{"formula": "Ag2 Co8 Cu1 Ir1", "sg": "Pm, monoclinic", "xc": "r2SCAN meta-GGA", "remark": "doubtful: it includes the strain energy of another functional's geometry", "ΔH_mix relative to Co9Ag2Cu (Pm) and Ir9Ag2Cu (Pm) [meV atom⁻¹]": -3.147}